Computed values

GGA-PBEsol predicts that LaAg<sub>3</sub>In<sub>2</sub> [Cmmm, no. 65] has a room-temperature resistivity of 21 micro-ohm cm.